Calculated properties

crystal  symmetry  theory  result
cubic Nb3ZnBa4O12  Im-3m, cubic  r2SCAN meta-GGA  elastic constant C11 242 GPa; elastic constant C12 123 GPa; elastic constant C44 90.1 GPa
hexagonal AcTeF  P63/mmc, hexagonal  r2SCAN+rVV10  calculated SOC-corrected minimum direct gap 1.41 eV
Au2HfBr6  C2/c  r2SCAN+rVV10  formation energy per atom -0.9 eV atom⁻¹
C4H8BF4LiO  P21/c  r2SCAN with spin–orbit coupling  Eg (r2SCAN+SOC) 6.38 eV
monoclinic TaAg3I2F6  C2/m, monoclinic  r2SCAN meta-GGA  electron effective mass 0.49 mₑ
trigonal SnMg2Cl6  P-31m, trigonal  r2SCAN+rVV10  mean Mg Bader volume 5.5 Å3; mean Sn Bader volume 22.4 Å3; mean Cl Bader volume 30.8 Å3
orthorhombic FeB2  Pnma, orthorhombic  r2SCAN meta-GGA  formation energy per atom -0.1 eV atom⁻¹
RhPtCu6  P4/mmm  r2SCAN meta-GGA  formation energy per atom -0.1 eV atom⁻¹
tetragonal Sn4Ag3MgLa2  P-4m2, tetragonal  r2SCAN meta-GGA  formation energy per atom -0.5 eV atom⁻¹
NaRa4B3N6  Im-3m  r2SCAN meta-GGA  electric field gradient Vzz at Na 0.00 ×10²¹ V/m²; electric field gradient Vzz at Ra -18.6 ×10²¹ V/m²; (Vxx − Vyy)/Vzz at the Ra site 0.00; electric field gradient Vzz at B -3.36 ×10²¹ V/m²; (Vxx − Vyy)/Vzz at the B site 0.00; magnitude of the B quadrupole coupling constant 3.30 MHz
orthorhombic SnBiAgSe4  Imma, orthorhombic  r2SCAN+rVV10  shear modulus of elasticity 12.4 GPa; Young modulus 34.7 GPa; transverse contraction ratio 0.40; crystallographic density Dx 6.45 g/cm³; bulk modulus B 55.4 GPa; universal anisotropy factor AU 1.8
tetragonal CdNaPS4  I-4, tetragonal  r2SCAN+rVV10  electron eff. mass (ab plane) 0.98 mₑ; me*[001] 0.83 mₑ